DFT results

Q: What does RPBE give for interstitial F in Ni2Al3 in P-3m1 (remark: not checked against measurements)?
A: The formation energy relative to that of F's most stable site (extreme Ni-rich limit, where a native defect costs no energy) is 0.57 eV, the formation energy relative to that of F's most stable site (extreme Al-rich limit, where a native defect costs no energy) is 1.46 eV and the formation energy relative to that of F's most stable site (chemical potentials midway between their two extremes) is 1.02 eV.

Task: estimate the LAK on r²SCAN geometries result for a Ga atom (bonded to 4 O; 2.27 Å from the defect) at interstitial H (charge +1; as a hydroxyl; nearest metals Ga at 2.3 Å, Ga at 2.4 Å, Zn at 2.6 Å, Zn at 2.6 Å and Ga at 2.9 Å) in amorphous-phase InGaZnO4 (remark: such values missed their lab check; a learned potential made the glass).
Answer: quadrupole coupling C_Q of ⁷¹Ga -11.3 MHz

Q: What does r2SCAN give for an extra Tl atom in hydrogenated amorphous silicon nitride (SiN:H) with 20% H (charge +1, Fermi level at mid-gap, mean over cells' lowest sites) (remark: not checked against measurements; the glass is a bond-switching model; the guest binds to a flaw of the glass in some cells)?
A: The solution energy (against bulk Tl) is 0.98 eV and the solution energy (against a free Tl atom) is -1.11 eV.

Q: What does harmonic transition-state theory on optB88-vdW//rev-vdW-DF2 give for the dissociation of SiH3OC(CH3)(CHC(CH3)(O))* into acac* and SiH3* on Si-terminated IrSi(011) (b < a < c setting) (acac: acetylacetonate) (remark: the same calculation in rev-vdW-DF2 missed its lab check on barriers; a lower, chelated state may have been missed; the path may rise further; it probably has a faster way to split; only an estimate, as no saddle converged; further bonds break past the saddle)?
A: The log10 of the forward rate constant in s⁻¹ (200 °C) is 3.1, the log10 of the forward rate constant in s⁻¹ (300 °C) is 4.9 and the log10 of the forward rate constant in s⁻¹ (400 °C) is 6.2.

Q: What does r²SCAN with HSE06 band edges + a polaron self-interaction correction give for a Zn interstitial (Zn_i) in TiZrPb2O6 in No. 160 (remark: a lower state may be missing; a charge may not be stable; such peaks were too low in GaN)?
A: The emission peak if radiative (hole capture at charge +1) is 2.55 eV.

Task: estimate the LDA result for GaN (wurtzite), Zn content 8.33% and Si content 8.33% of cation sites (zero stress, one Ga40Zn4Si4N48 SQS supercell, coherent switching path through the planar layered-hexagonal structure) (remark: the same calculation in r2SCAN+rVV10 missed its lab check; real films switch at far lower fields).
Answer: intrinsic coercive field from the path's steepest slope (forward) 41.0 MV/cm and intrinsic coercive field from the path's steepest slope (backward) 42.1 MV/cm

Task: estimate the r²SCAN+rVV10 result for Ga0.75Sc0.25N:O in the held-flat layered hexagonal structure, O on 12.5% of anion sites, compensating cation vacancies on 4.17% of cation sites (unstressed, disorder represented by a single Ga34Sc12N42O6 quasirandom cell) (remark: not checked against measurements).
Answer: lattice constant a 3.428 Å and lattice constant c 4.517 Å

Q: What does r²SCAN+rVV10 give for one Ca atom on free-standing monolayer 1H-MoS2 with one Mo vacancy (where it lands, in a periodic sheet of 80 atoms)?
A: The highest filled level relative to the vacuum (on the atom's side) is -4.80 eV and the lowest empty level relative to the vacuum (on the atom's side) is -4.42 eV.